First-principles data

Compound & Symmetry & System & Functional & Remark & Result \\
\hline
amorphous In-Ga-Zn oxide (In:Ga:Zn = 1:4:1) & - & O atom (bonded to 3 Ga and 1 Zn; to 3 Ga without the defect; 2.62 Å from the defect) at interstitial H (charge -1; as H on metal; nearest metals Ga at 1.6 Å, Zn at 2.7 Å, Ga at 3.1 Å, Ga at 3.2 Å and Zn at 3.3 Å) & LAK on r²SCAN geometries & such values missed their lab check; a learned potential made the glass; usually not the lowest form at this charge & quadrupole coupling C_Q of ¹⁷O -3.04 MHz \\
cubic gold & Fm-3m, #225 & substitutional Ca & r2SCAN & not checked against measurements & solution energy (against bulk Ca) -2.05 eV \\